Computed values

## trigonal mercuric selenide (space group P-3m1)
rev-vdW-DF2 results
magnetic moment: 0.0 Bohr magnetons per atom

## monoclinic WVKO6 (space group Cc)
r2SCAN results
magnetic moment: 0.0 Bohr magnetons per atom

## rhombohedral BiSn (space group R3m)
HSE06 results
magnetic moment: 0.0 Bohr magnetons per atom

## cubic Gd2Po2O7 (space group Fd-3m)
r2SCAN results
remark: the magnetic order is undecided
magnetic moment: 0.0 Bohr magnetons per atom